Simulation summary

We ran PBEsol (partly with r2SCAN force constants) + T-matrix and Boltzmann transport on Si_Hf in m-HfO2 (charge q = 0, with off-site relaxation of Si, n_def = 1×10²⁰ cm⁻³, T = 300 K, relaxation-time approx.) (remark: the same calculation in r2SCAN missed its lab check; the host's anharmonic force constants fit less well than usual; rough, as an atom is too loosely held to be harmonic) and found that its frequency up to which the spectral thermal conductivity integrates to 50% of κ_lat is 2.7 THz and its phonon mean free path Λ corresponding to a normalized cumulative thermal conductivity of 50% is 14 nm.

We ran r2SCAN on r2SCAN+rVV10 geometries on a surface Ru atom (bonded to 9 Ru, and to O of the adsorbate; 1.2 Å below the adsorbate-free surface's top heavy atom; one of 2 alike) beside reacted MoO2Cl2 (split into ClMoO2 (on O and Ru) and Cl (on Ru)) on (2×2)-O/Ru(0001) (0.25 ML, hcp hollow) (coverage = 0.99/nm2) (remark: other products may be lower) and found that its atoms-in-molecules (AIM) charge on Ru in the ground state is 0.14 e and its atoms-in-molecules (AIM) charge on Ru with the core vacancy present and its charge counted is -0.16 e.

When 3-hexyne adsorbed on TiN(111) ending in a complete oxygen layer at the would-be nitrogen sites, with every third O atom bonded to H (cell footprint 0.93 nm²) is calculated with rev-vdW-DF2//r2SCAN+rVV10 (remark: not checked against measurements), the energy change on adsorption of the intact molecule (negative if bound) is -0.79 eV.

When the reaction 3 IrCp(CO)2(g) + 5 SiH4(g) → Ir3Si5(s) + 3 CpH(g) + 6 CO(g) + 17/2 H2(g) is calculated with optB88-vdW//rev-vdW-DF2 (remark: this method missed its lab check, putting depositions too far uphill), the ΔE_rxn (electronic) is -1.83 eV, the Gibbs free energy of reaction at 200 °C and 1 bar partial pressure of each gas is -7.70 eV, the Gibbs free energy of reaction at 300 °C and 1 bar partial pressure of each gas is -8.83 eV and the Gibbs free energy of reaction at 400 °C and 1 bar partial pressure of each gas is -9.97 eV.

When a Hf atom (in a molecule with no bond to the surface; bonded to 4 N) of intact adsorbed Hf(NEtMe)4 on (101) face of alpha-cristobalite SiO2 carrying 4.9 hydroxyls per square nanometre as single silanols (coverage = 0.61/nm2) is calculated with HSE06 ΔSCF on r2SCAN+rVV10 geometries (remark: not checked against measurements; at best metastable, as a reacted form is lower; less sure for a transition metal in a compound), the Hf 4f7/2 binding energy shift relative to Hf bonded to 4 N in gas-phase Hf(NEtMe)4 is 0.23 eV.

When a Ga atom (bonded to 4 O; 3.22 Å from the defect) at interstitial H (charge -1; as a hydroxyl; nearest metals Ga at 2.4 Å, Ga at 2.5 Å, Zn at 2.8 Å, Ga at 2.9 Å and Ga at 3.1 Å) in amorphous form of InGaZnO4 is calculated with r2SCAN meta-GGA (remark: such values missed their lab check; a learned potential made the glass; metals trap two of the electrons, and in HSE06 such forms are almost never as stable as charge +1), the NQCC C_Q for Ga-71 is 10.5 MHz and the quadrupolar asymmetry is 0.65.

When Zn_Ga in β-Ga2O3 (charge state q = -1, on a Ga lattice site with tetrahedral coordination) is calculated with HSE06 hybrid DFT, the Zn-O bond length (3 nearest O atoms) is 1.93 Å, the Zn–O bond-stretching force constant (3 nearest O neighbours) is 8.2 eV/Å², the 4th shortest Zn–O interatomic distance is 1.97 Å and the bond-stretching force constant k between Zn and its 4th closest O atom is 5.9 eV/Å².

When diffusion of interstitial aluminum in hexagonal ZrB2 [P6/mmm, #191] is calculated with r2SCAN meta-GGA (remark: not checked against measurements; may not be converged with the cell's size; a lower path may be missing), the solution energy at the highest saddle point, relative to bulk Al is 12.38 eV.

When cubic Mo [Im-3m, #229] (fully relaxed (110)[1-10] shear deformation) is calculated with r2SCAN meta-GGA, the ΔV/V0 at shear strain γ = 1.4% is 0.0 %, the ΔV/V0 at shear strain γ = 3.5% is 0.1 %, the ΔV/V0 at shear strain γ = 7% is 0.2 %, the ΔV/V0 at shear strain γ = 10.5% is 0.4 %, the ΔV/V0 at shear strain γ = 14% is 0.7 % and the ΔV/V0 at shear strain γ = 15.8% is 0.9 %.

We ran LAK on tetragonal Nb5Si3 [I4/mcm, #140] (relaxed using the r2SCAN functional) and found that its mean Fermi velocity vF is 5.12 ×10⁵ m/s.

We ran ωB97M-V//r2SCAN+rVV10 on the etch step *OH + *OH → *O + H2O(g) (H2O forming from OH and a neighbouring OH; once the site has reacted with 2 HBr) on bare monoclinic ZrO2(-111) (1.33 nm² cell) (remark: not checked against measurements; a better way to the gas may need less; a higher saddle may lie on the way; the initial surface may have a lower form; the saddle covers only a later part of the step) and found that its effective barrier including desorption, defined as the largest rise from any state to a later state is 2.64 eV.

We ran rev-vdW-DF2//r2SCAN+rVV10 on the etch step CF3I(g) → CF3 (on 1 O and 1 Ti) + I (on 1 Ti) (CF3I breaking its C-I bond) on clean TiO2-terminated (001) surface of tetragonal SrTiO3 (simulation cell with a 1.21 nm² cross-section parallel to the surface) (remark: not checked against measurements) and found that its E_ads of the reactant prior to reaction (more negative = stronger binding) is -0.43 eV and its reaction energy relative to the separated reactants is -2.23 eV.

When the reaction Cl* + H* → HCl(g) (recombinative desorption) at two top atoms that surface each other across a trough (Si-Cl and Si-H) on otherwise H-covered Si(110) (1.25 nm² cell) is calculated with RPBE//r2SCAN+rVV10 (remark: not checked against measurements), the E_rxn to fully separated products is 2.61 eV, the E_rxn, adsorbed final state, no desorption is 2.61 eV and the desorption energy of the gas-phase product is -0.01 eV.

We ran r2SCAN meta-GGA on an O atom (bonded to 1 In and 3 Zn; 2.79 Å from the defect) at interstitial H (charge -1; as H on metal; nearest metals In at 1.7 Å, In at 2.4 Å, In at 3.1 Å, Zn at 3.3 Å and Zn at 3.6 Å) in amorphous multicomponent oxide with In, Ga and Zn cations in a mole ratio of 4:2:3 (remark: such values missed their lab check; a learned potential made the glass; usually not the lowest form at this charge; the sign means little, as η is near 1) and found that its electric quadrupole coupling constant C_Q of the O-17 nucleus is -1.64 MHz and its quadrupolar asymmetry is 0.94.

We ran B3LYP-D4/C-PCM with 12 explicit outer waters on the aqueous species Zn(C3H4N2)(OH)(H2O)3⁺ (trigonal bipyramidal, singlet, ligand bound by 1 ring N, protonated at ring N; ligand, in any protonation state: imidazole) and found that its Zn–N(ligand ring) bond length (mean) is 2.026 Å, its average Zn–O distance to the hydroxo ligands is 1.954 Å, its average Zn–OH₂ bond length is 2.179 Å, its number of solute–H···OH₂ hydrogen bonds to the outer waters is 7 and its number of hydrogen bonds donated to the solute by outer-shell water molecules is 3.

We ran RPBE//rev-vdW-DF2 on the reaction CH3CH2CHC* → CH3CHCHC* + H* on Ir(111) and found that its activation barrier relative to the adsorbed reactant is 0.96 eV.

We ran r2SCAN meta-GGA on a Ga atom (bonded to 4 O; 3.26 Å from the defect) at an O vacancy holding two H (charge 0; as two H on metals; the missing O was bonded to 1 Ga and 2 Zn; nearest metals Zn at 1.8 Å, Zn at 1.9 Å, Ga at 2.4 Å, Zn at 3.3 Å and Ga at 3.3 Å) in amorphous multicomponent oxide with In, Ga and Zn cations in a mole ratio of 1:1:4 (remark: such values missed their lab check; a learned potential made the glass) and found that its NQCC C_Q for Ga-71 is -8.5 MHz and its quadrupolar asymmetry is 0.67.

When a gain peak (mostly the umbrella of CH3 bonded to Si) in the infrared difference spectrum (after less before, reacting groups only, field normal to the surface, 20 cm-1 line width) of the step O-H* + SiMe3(NMe2) → O-SiMe3* + HNMe2 on 4H-SiC(0001), with one OH on each top Si atom (1.0 nm² cell) is calculated with r2SCAN+rVV10 (remark: an idealized termination; the product may have lower forms), the harmonic frequency is 1276 cm^-1.

We ran PBE0-D3(BJ)//ωB97X-D3(BJ) on the gas-phase oxidative addition CuI + SiH2Cl2 → Cu(SiH2Cl)ClI (remark: the same calculation in ωB97M-V missed its lab check on transition metals' reaction enthalpies; a species has a lower, rearranged form; a species is a high-lying triplet, not what would really form) and found that its molar reaction enthalpy ΔrH at T = 298 K is 176.1 kJ/mol.

We ran scalar-relativistic LDA on an isolated pair of neutral Cu and Pt atoms (lowest electronic state found, relative to the separate atoms) (remark: not checked against measurements) and found that its interaction energy at a separation of 0.8 Å is 442.4 eV and its interaction energy at a separation of 0.9 Å is 263.1 eV.

We ran r2SCAN meta-GGA on the oxygen vacancy after H addition in the near-interface region of Al2O3 (amorphous) on In2O3(001) (bixbyite) (within non-crystalline Al2O3, 5.2 Å from interface no. 1) (remark: one site in one model; a nearby site is lower; a lower state of another sort isn't counted; a lower structure may be missing; the passivant doesn't stay bonded at the defect; includes a wider rearrangement of the stack; not checked against measurements) and found that its E_bind of H (isolated-atom reference, positive = stable against loss of the atom), same charge +2 with and without the atom is 2.96 eV, its hydrogen binding energy relative to the gas-phase atom (Fermi level at the valence-band maximum of In2O3 in the bixbyite structure, positive if favourable) is 8.06 eV, its binding energy relative to an isolated H atom with the Fermi level at midgap of bixbyite In2O3 (positive = bound) is 7.23 eV and its binding energy relative to an isolated H atom with the Fermi level at the conduction band minimum of bixbyite In2O3 (positive = bound) is 6.40 eV.

We ran ωB97M-V//ωB97X-D3(BJ) on the gas-phase dissociation Zn(OH)(iPr-amd) → Zn(OH) + iPr-amd (iPr-amd: N,N'-diisopropylacetamidinato) (remark: not checked against measurements) and found that its D_0 is 3.73 eV.

When OH on the clean bixbyite In2O3(111) surface (0.56 intact molecules per nm²) is calculated with rev-vdW-DF2//r2SCAN+rVV10 (remark: not checked against measurements), the Ead (negative values indicate attraction to the surface) is -1.80 eV.

We ran r2SCAN+rVV10 on SiH2I2 on mono-Cl-terminated Ge(100)-(2×1), both dimer atoms carrying one Cl each (0.78 intact molecules per nm²) (remark: at best metastable, as a reacted form is lower in r2SCAN+rVV10) and found that its Bader net charge on the adsorbed molecule or its fragments is 0.01 e and its adsorption-induced vacuum level shift is 0.18 eV.

When the gas-phase dissociative ionization e⁻ + SnMeI → SnI⁺ + CH3 + 2 e⁻ is calculated with CCSD(T)//ωB97X-D3(BJ) (remark: not checked against measurements), the thermodynamic energy threshold E_thr at 0 K is 9.27 eV.

When diffusion of interstitial chlorine in cubic Al3Sc [Pm-3m, #221] is calculated with RPBE on rescaled r2SCAN geometries (remark: not checked against measurements), the Em (3D diffusion, without ZPE) is 0.48 eV and the ZPE-corrected 3D migration barrier (ZPE from r2SCAN) is 0.49 eV.

When an O atom (neighbours Ga at 1.89 Å (which has 3 O), Ga at 1.93 Å (5 O), Ga at 1.94 Å (4 O); 3.05 Å from the defect) at an O vacancy (charge +1; the missing O was bonded to 3 Ga; nearest metals Ga at 1.8 Å, Ga at 2.5 Å, Ga at 2.7 Å, In at 3.0 Å and Ga at 3.3 Å) in a-InGaO (In:Ga = 1:1) is calculated with HSE06 on r2SCAN geometries (remark: not checked against measurements; a learned potential made the glass; it may ionize in a larger cell; this form is never the stable one in HSE06), the ¹⁷O isotropic hfcc is -76.3 MHz, the principal ¹⁷O hyperfine coupling constant of smallest magnitude is -68.7 MHz, the intermediate-magnitude ¹⁷O A-tensor principal component is -69.1 MHz and the ¹⁷O hyperfine tensor eigenvalue of greatest magnitude is -91.2 MHz.

We ran CCSD(T)//ωB97X-D3(BJ) on the gas-phase dissociation AlMe2Br → AlMe2 + Br (remark: not checked against measurements) and found that its D_0 is 4.57 eV.

We ran rev-vdW-DF2//r2SCAN+rVV10 on PCl3 adsorbed on (2×1)-reconstructed Si0.5Ge0.5(100) with each dimer atom capped by one H (cell footprint 1.22 nm²) (remark: not checked against measurements; one random arrangement of the alloy) and found that its energy change on adsorption of the intact molecule (negative if bound) is -0.32 eV.

When Bi on Si's site in beta-Si3N4 [P63/m] (in its lowest form at each charge) is calculated with HSE06 hybrid DFT (remark: the supercell may bias an open shell's anisotropy; not checked against measurements), the CTL (-1/-2) referenced to the valence band edge, cell volume changed hydrostatically by -1.5% is 4.869 eV, the CTL (-1/-2) referenced to the valence band edge, cell volume changed hydrostatically by +1.5% is 4.826 eV, the defect level E(-1/-2) − Ev, (001) biaxial strain of -2% is 4.893 eV, the defect level E(-1/-2) − Ev, (001) biaxial strain of +2% is 4.796 eV, the CTL (-1/-2) from the valence band edge at -1% strain, [100] uniaxial loading, most favourable orientation is 4.888 eV and the CTL (-1/-2) from the valence band edge at +1% strain, [100] uniaxial loading, most favourable orientation is 4.856 eV.

When an F atom (bonded to Al and Ru of the surface) of reacted WF6 (split into F4W (on Al and Ru) and 2 × F (on Al and Ru)) on bare RuAl(110) (coverage 1.00 per nm²) is calculated with r2SCAN on r2SCAN+rVV10 geometries (remark: other products may be lower), the atoms-in-molecules (AIM) charge on F in the ground state is -0.81 e, the atoms-in-molecules (AIM) charge on F with the core vacancy present and its charge counted is -0.09 e and the extra electrons in the adsorbate's Bader volumes with the core hole relative to the ground state (overestimate of charge transfer) is 0.40.

We ran r2SCAN+rVV10 on the reaction H2O(g) → OH* + H* (dissociative adsorption; OH goes to the Al atom and H to the N atom) at two bonded surface atoms (bare Al and bare N) on unpassivated clean AlN(11-20) surface (cell cross-section 1.07 nm² parallel to the surface) (remark: not checked against measurements) and found that its adsorption energy before reaction, E(adsorbed) − E(separated) is -1.97 eV and its reaction energy at the most stable site found, from separated reactants to product is -2.24 eV.